DFT results

SrPtGe3 [I4mm]
functional: PBEsol + spin-orbit coupling
temperature coefficient of resistivity at 300 K: 0.36 % per K
electrical resistivity at 77 K: 3.8 μΩ cm
8 nm wire resistivity at 300 K along the best of three axes: 42 μΩ cm
current-weighted carrier mean free path ℓ (300 K): 9.0 nm
transport relaxation time τ_tr (Drude model, 300 K): 11 fs
κ_el at 300 K from the Wiedemann–Franz relation: 33 W/m-K